Computed values

r²SCAN predicts that the La_Al substitution in the TiN(001)/amorphous Al₂O₃/TiN(001) sandwich (3.0 Å from the electrode's outer plane at interface 1, at a site bonded to 4 O, 8.6×10¹³ per cm²) (remark: one site in one model; includes a wider rearrangement of the stack; only its sign was checked against measurements) has an electron Schottky barrier shift (positive if the effective work function rises) of 0.11 eV.

GGA-PBEsol gives Si on Ti's site in a stack of monoclinic HfO₂(010) between TiN(001) electrodes with 3.7 more O per nm² (in the electrode's outer plane at interface 1, at a site bonded to 5 N + 1 O, 9.4×10¹³ per cm²) (remark: one site in one model; only its sign was checked against measurements) an electron Schottky barrier shift (positive if the effective work function rises) of -0.07 eV.

LAK predicts that interstitial F in a stack of orthorhombic Hf0.5Zr0.5O2 between TiN(111) electrodes with 5.6 more O per nm² (1.6 Å inside the electrode from interface 1, 6.3×10¹³ per cm²) (remark: one site in one model; the defect moves or rebonds away from this site; the oxide holds a little charge at the Fermi level; only its sign was checked against measurements) has an electron Schottky barrier shift (positive if the effective work function rises) of 0.10 eV.

HSE predicts that an N vacancy in a stack of monoclinic ZrO2(010) between TiN(001) electrodes with 5.5 more O per nm² (4.3 Å inside the electrode from interface 1, at a site bonded to 6 Ti, 9.2×10¹³ per cm²) (remark: one site in one model; only its sign was checked against measurements) has an electron Schottky barrier shift (positive if the effective work function rises) of 0.01 eV.

r²SCAN gives O_C in the TaC(001)–m-HfO₂(001)–TaC(001) capacitor stack (4.4 Å inside the electrode from interface 1, at a site bonded to 6 Ta, 7.5×10¹³ per cm²) (remark: one site in one model; only its sign was checked against measurements) an electron Schottky barrier shift (positive if the effective work function rises) of 0.00 eV.

LAK predicts that Ru on Hf's site in a stack of amorphous HfO2 between Ru(0001) electrodes (2.1 Å from the electrode's outer plane at interface 1, at a site bonded to 5 O + 3 Ru, 10.5×10¹³ per cm²) (remark: one site in one model; includes another atom's leaving its site; another form of the defect shifts it differently; includes a wider rearrangement of the stack; only its sign was checked against measurements) has an electron Schottky barrier shift (positive if the effective work function rises) of 0.23 eV.

HSE gives interstitial H in a stack of amorphous Al2O3 between W(110) electrodes with 6.2 more O per nm² (1.2 Å from the electrode's outer plane at interface 1, 8.8×10¹³ per cm²) (remark: one site in one model; only its sign was checked against measurements) an electron Schottky barrier shift (positive if the effective work function rises) of 0.01 eV.

LAK gives F on O's site in a stack of amorphous HfO2 between W(110) electrodes (2.1 Å from the electrode's outer plane at interface 1, at a site bonded to 1 Hf + 3 W, 8.8×10¹³ per cm²) (remark: one site in one model; the defect moves or rebonds away from this site; only its sign was checked against measurements) an electron Schottky barrier shift (positive if the effective work function rises) of 0.13 eV.

LAK gives a V_O in a TaN(001)-electrode stack of amorphous HfO₂ (2.1 Å from the electrode's outer plane at interface 1, at a site bonded to 3 Hf + 1 Ta, 8.0×10¹³ per cm²) (remark: one site in one model; only its sign was checked against measurements) an electron Schottky barrier shift (positive if the effective work function rises) of 0.07 eV.

GGA-PBEsol predicts that Al substituting for Hf in a Mo(110)/monoclinic HfO₂(010)/Mo(110) stack (2.9 Å from the electrode's outer plane at interface 1, at a site bonded to 1 Mo + 5 O, 9.4×10¹³ per cm²) (remark: one site in one model; includes another atom's leaving its site; only its sign was checked against measurements) has an electron Schottky barrier shift (positive if the effective work function rises) of -0.03 eV.

HSE predicts that interstitial H in a stack of orthorhombic Hf0.5Zr0.5O2 between W(001) electrodes with 6.0 more O per nm² (in the electrode's outer plane at interface 1, 7.5×10¹³ per cm²) (remark: one site in one model; only its sign was checked against measurements) has an electron Schottky barrier shift (positive if the effective work function rises) of 0.02 eV.

HSE gives B_i in an Mo(110)/a-Al₂O₃/Mo(110) stack (1.6 Å from the electrode's outer plane at interface 1, 8.9×10¹³ per cm²) (remark: one site in one model; includes a wider rearrangement of the stack; another form of the defect shifts it differently; only its sign was checked against measurements) an electron Schottky barrier shift (positive if the effective work function rises) of -0.15 eV.